{"formula": "dititanium carbide", "case": "thin film exposing the (100) face, about 10 Å thick", "xc": "rev-vdW-DF2", "workfunction [eV]": 2.92}